Computed values

| formula | space group | system | functional | remark | result |
|---|---|---|---|---|---|
| RhNb (010) surface | P2_1/m, #11 | film thickness 6.8 Å | optPBE-vdW | - | electronic density of states near the Fermi level (within about 0.2 eV) 1.300 states/eV per atom |
| SnHgCu2Te4 | Fmm2, #42 | - | HSE | - | calculated band-gap energy 0.37 eV |
| GaZn2AuBa | I4mm, #107 | - | rev-vdW-DF2 | - | electronic density of states near the Fermi level (within about 0.4 eV) 0.498 states/eV per atom |
| ordered Hf0.5Ti0.5NbO4 (100) surface | Cmm2, #35 | film thickness 10.1 Å | GGA-PBEsol | doubtful: the cell isn't fully relaxed | magnetic moment 0.08 μ_B/atom |
| Ru6Nb3Ta2Ti | I4mm, #107 | neutral Ti-on-Nb antisite defect (next to 1 Nb, 8 Ru, 1 Ta and 4 Ti), 24-atom simulation cell | r²SCAN | - | average outward breathing displacement of the defect's nearest neighbours -0.011 angstrom; displacement d_max of the most displaced host atom 0.023 angstrom |
| Ir4Sc5Mg (110) surface | P4/mmm, #123 | film thickness 4.4 Å | r2SCAN+D3(BJ) | doubtful | electronic density of states near the Fermi level (within about 0.2 eV) 0.652 states/eV per atom |
| CrLiSe2 (11-20) surface | P-3m1, #164 | film thickness 10.9 Å | MS0 | - | magnetic moment 0.75 μ_B/atom |
| Ta7YSe4 | Imm2, #44 | distant pair | rVV10 | - | electronic density of states near the Fermi level (within about 0.4 eV) 0.522 states/eV per atom; binding energy Eb of the defect pair (negative for attraction) -2.651 eV |
| Pt6WV | P-6m2, #187 | neutral vanadium-on-Pt antisite defect (site 1 of 2), 24-atom simulation cell | r²SCAN | - | average outward breathing displacement of the defect's nearest neighbours -0.044 angstrom; displacement d_max of the most displaced host atom 0.098 angstrom |
| Fe4Pd2Pt3 | Fmm2 | - | EAM (force field) | doubtful: the cell and its end members may not have kept one structure | Fe4Pd5–Fe4Pt5 mixing energy (I4/mmm endmembers as reference) 21.36 meV atom⁻¹ |
| CoTiAs | Pnma, #62 | - | SevenNet-l3i5 (machine-learned potential) | - | heat of formation -0.82 eV atom⁻¹ |
| BaGaGeH | P3m1 | (11-20) surface, 6.5 Å film | r2SCAN+D3(BJ) | - | surface formation energy 0.88 J/m2 |
| SrZnF4 | C2/c | K substituting for Sr, 1 in 4 | GGA-PBEsol | - | a-axis lattice constant 7.816 angstrom; b-axis lattice constant 11.54 angstrom; unit-cell edge length c 5.531 angstrom; mean dopant-site bond length (CN = 8) 2.646 angstrom; per-atom volume change ΔV/V0 2.015 % |
| ordered Cd0.25Hg0.25Zn0.5Te (010) surface | Cm, #8 | film thickness 11.1 Å | r²SCAN | - | electron affinity (EA) 3.78 eV |
| Al4NiPt2Ir | Fmm2, #42 | - | GGA-PBEsol | - | atomic volume 13.5 Å³ per atom |
| W2SiC | Pmm2, #25 | - | HSE | - | calculated band-gap energy 0.00 eV |